GaAl₂P₂As (space group I4̄m2, No. 119)
functional: DFT (r2SCAN)
formation enthalpy: -0.62 eV/atom